[GGA-PBE] DyMo2Fe10 in Immm: V/N = 13.2 Å3/atom